Calculated properties

Crystal; Symmetry; Theory; Calculated band gap [eV]
Al2Te4Se; I4/m; TASK; 1.56